Computed values

DFT-LDA predicts that Al2Ga2In3P7 in I-4m2 (remark: doubtful: it includes the strain energy of another functional's geometry) has a formation energy from the elements of -0.36 eV per atom.
PET-OMat-S (machine-learned potential) predicts that Fe3VZr2 in R-3m has a formation energy from the elements of -0.25 eV per atom.
GGA-PBEsol predicts that B3AlP2Sb2 in P3m1 has a formation energy from the elements of 0.11 eV per atom.
WC predicts that AsCuS2Sc2 in I-4m2 has a formation energy from the elements of -1.07 eV per atom.
PET-OMat-S (machine-learned potential) gives Al3AuP4 in P3m1 a formation energy from the elements of -0.37 eV per atom.
HSE gives Co3Si4W in R3 a formation energy from the elements of -0.14 eV per atom.
SCAN gives B3Os2 in P6_3/mmc a formation energy from the elements of -0.21 eV per atom.
optPBE-vdW gives MgTe2Zn in P3m1 a formation energy from the elements of -0.69 eV per atom.
MACE-MPA-0 (machine-learned potential) gives Cu3Ga2Zn in P4/mmm a formation energy from the elements of -0.04 eV per atom.
r²SCAN gives GeHf3Sn2 in P3m1 a formation energy from the elements of 0.04 eV per atom.
DFT-LDA predicts that ilmenite CdSnO3 in R-3 has a formation energy from the elements of -1.83 eV per atom.
DFT-LDA gives Al3As2InSb2 in Cm (remark: doubtful: it includes the strain energy of another functional's geometry) a formation energy from the elements of -0.21 eV per atom.
HSE predicts that Ti2ZnZr in P4mm (remark: doubtful: it includes the strain energy of another functional's geometry) has a formation energy from the elements of -0.09 eV per atom.
MACE-MPA-0 (machine-learned potential) predicts that Mg4SnSb in P4/mmm has a formation energy from the elements of -0.21 eV per atom.
HSE gives Al4As4GaN in I-4 a formation energy from the elements of -0.65 eV per atom.
r²SCAN predicts that HgSe3Te4Zn6 in R3m has a formation energy from the elements of -0.57 eV per atom.
HSE predicts that AlAsGa3Sb3 in Pm has a formation energy from the elements of -0.29 eV per atom.
r²SCAN predicts that AgCoGaZn in F-43m has a formation energy from the elements of 0.06 eV per atom.
DFT-LDA gives MgSe4Zn3 in P-43m a formation energy from the elements of -0.74 eV per atom.
GGA-PBEsol predicts that Pb6S2Se3Te in Amm2 has a formation energy from the elements of -0.49 eV per atom.
r²SCAN+SOC gives AsTe2Y3 in P-3m1 a formation energy from the elements of -1.68 eV per atom.
optB86b-vdW predicts that laitakarite (Bi4SSe2) has a formation energy from the elements of -0.31 eV per atom.
PET-OMat-S (machine-learned potential) predicts that Pb2Si in I-4m2 has a formation energy from the elements of 0.41 eV per atom.
WC predicts that Ag8ScTa in P4/m has a formation energy from the elements of 0.02 eV per atom.
r²SCAN predicts that WNi3Mg2 in P4/mmm has a formation energy from the elements of -0.01 eV per atom.
HSE predicts that AtBa2O6Rb in R-3 has a formation energy from the elements of -1.61 eV per atom.
SevenNet-0 (machine-learned potential) predicts that Mg2PtSi in P6_3/mmc has a formation energy from the elements of -0.60 eV per atom.
rSCAN predicts that MoRhTaTi in F-43m (remark: doubtful: it includes the strain energy of another functional's geometry) has a formation energy from the elements of -0.50 eV per atom.
PET-MAD-S 1.6 (machine-learned potential) gives SnZn3Se3Te in R3m a formation energy from the elements of -0.59 eV per atom.
DFT-LDA predicts that CaMgSi in P4/nmm has a formation energy from the elements of -0.49 eV per atom.
HSE gives Co3InN in Pm-3m a formation energy from the elements of 0.04 eV per atom.
r²SCAN gives As2Ga5InN4 in P1 a formation energy from the elements of -0.29 eV per atom.